Simulation summary

1. pristine Ir(111), surface Ir atom (bonded to H and 9 Ir; 0.1 Å above the adsorbate-free surface's top heavy atom) beside reacted HI (split into I (on Ir) and H (on Ir)), coverage 0.98 per nm²: r2SCAN+rVV10 (remark: other products may be lower) Ir–H bond length 1.59 angstrom, shortest Ir–Ir bond 2.69 angstrom, max. Ir-Ir bond distance 2.76 angstrom